crystal & system & theory & remark & result \\
\hline
reaction Mo(C6H6)* → Mo* + C6H6* on Mo(110) precovered with 4.5 CN per nm² & 1.12 nm² cell & rev-vdW-DF2 & this method missed its lab check on clean surfaces' barriers; the layer rearranges into a higher form than its reference, and a lower one may exist; only an estimate, as no saddle converged & energy barrier for the surface reaction from the adsorbed initial state 2.55 eV; activation energy of the reverse reaction from the separately adsorbed products 2.12 eV \\
bond scission of adsorbed CH₂C(C)CH₂ that gives CH₂C(C)CH* and H* on ruthenium (101̄5) & - & r2SCAN+rVV10//rev-vdW-DF2 & the same calculation in rev-vdW-DF2 missed its lab check & energy barrier for the surface reaction from the adsorbed initial state 1.24 eV \\